DFT results

At the r2SCAN+rVV10 level, C<sub>16</sub>H<sub>20</sub>N<sub>2</sub>O<sub>8</sub> (space group P-1) shows a mean net atomic charge of C from Bader analysis of 0.35 e, a mean net atomic charge of H from Bader analysis of 0.30 e, a mean net atomic charge of O from Bader analysis of -1.21 e and a mean net atomic charge of N from Bader analysis of -0.87 e.

At the r2SCAN meta-GGA level, LaFe4B4 (space group P42/n) shows a mean net atomic charge of La from Bader analysis of 1.54 e, a mean net atomic charge of Fe from Bader analysis of 0.30 e and a mean net atomic charge of B from Bader analysis of -0.69 e.

At the r2SCAN meta-GGA level, LaCo2SbN (space group Cmcm) shows a mean net atomic charge of La from Bader analysis of 1.67 e, a mean net atomic charge of Co from Bader analysis of 0.12 e, a mean net atomic charge of Sb from Bader analysis of -0.44 e and a mean net atomic charge of N from Bader analysis of -1.48 e.

According to r2SCAN meta-GGA, RaAgO2 (space group P4/mmm) has a mean net atomic charge of Ag from Bader analysis of 0.78 e, a mean net atomic charge of Ra from Bader analysis of 1.59 e and a mean net atomic charge of O from Bader analysis of -1.18 e.

At the r2SCAN+rVV10 level, Rb<sub>3</sub>Na<sub>3</sub>CdBr<sub>8</sub> (space group R-3m) shows a mean net atomic charge of Rb from Bader analysis of 0.83 e, a mean net atomic charge of Na from Bader analysis of 0.88 e, a mean net atomic charge of Cd from Bader analysis of 1.09 e and a mean net atomic charge of Br from Bader analysis of -0.78 e.

At the r2SCAN meta-GGA level, Fr<sub>2</sub>RaZn<sub>3</sub>F<sub>12</sub> (space group R-3m) shows a mean net atomic charge of Fr from Bader analysis of 0.97 e, a mean net atomic charge of Ra from Bader analysis of 1.78 e, a mean net atomic charge of Zn from Bader analysis of 1.67 e and a mean net atomic charge of F from Bader analysis of -0.73 e.

According to r2SCAN meta-GGA, CsBa<sub>2</sub>(N<sub>3</sub>)<sub>5</sub> (space group Pnma) has a mean net atomic charge of Cs from Bader analysis of 0.90 e, a mean net atomic charge of Ba from Bader analysis of 1.66 e and a mean net atomic charge of N from Bader analysis of -0.28 e.

According to r2SCAN meta-GGA, Sc<sub>3</sub>Ni<sub>4</sub>Zn<sub>4</sub> (space group Immm) has a mean net atomic charge of Sc from Bader analysis of 1.58 e, a mean net atomic charge of Ni from Bader analysis of -0.97 e and a mean net atomic charge of Zn from Bader analysis of -0.21 e.

At the r2SCAN meta-GGA level, MgMnGa<sub>2</sub> (space group P4/mmm) shows a mean net atomic charge of Mg from Bader analysis of 1.53 e, a mean net atomic charge of Mn from Bader analysis of 0.38 e and a mean net atomic charge of Ga from Bader analysis of -0.96 e.

According to r2SCAN meta-GGA, Tm<sub>2</sub>Ni<sub>2</sub>Al (space group Immm) has a mean net atomic charge of Tm from Bader analysis of 1.41 e, a mean net atomic charge of Ni from Bader analysis of -1.64 e and a mean net atomic charge of Al from Bader analysis of 0.47 e.

According to r2SCAN meta-GGA, MnPd<sub>8</sub>Au<sub>2</sub> (space group C2/m) has a mean net atomic charge of Mn from Bader analysis of 0.98 e, a mean net atomic charge of Pd from Bader analysis of -0.09 e and a mean net atomic charge of Au from Bader analysis of -0.14 e.

According to r2SCAN meta-GGA, Pd<sub>2</sub>SnSb (space group Pbcm) has a mean net atomic charge of Pd from Bader analysis of -0.52 e, a mean net atomic charge of Sn from Bader analysis of 0.64 e and a mean net atomic charge of Sb from Bader analysis of 0.40 e.